- initially clean Mo(100) with 7.6 F atoms added per nm², recoil ejection of F from the surface, T = 0 K, cell area A = 0.79 nm², outward recoil ⊥ surface, F bound to 2 substrate Mo atoms, height −0.01 Å relative to the topmost atom: r2SCAN meta-GGA mean length of its F-Mo bonds to the surface (before the kick) 2.12 Å, Bader charge of the kicked F (before the kick) -0.67 e, mean Bader charge of the Mo bonded to it (before the kick) 0.43 e